At the DFT-PBE level, CdSSeZn (space group P3m1) shows a mh* (harmonic average over directions) of 0.305 m0.
At the DFT-PBEsol level, GeSiTa₂ (space group Pmm2) (uniaxially strained by +1.5% along [010]) shows a cell parameter a of 3.152 Å, a b lattice parameter of 4.108 Å, a lattice constant c of 4.977 Å, a density of 11.92 g/cm³, a mean distance to the closest neighbouring atom of 2.684 Å and a d_min(Ta–first shell) of 2.673 Å.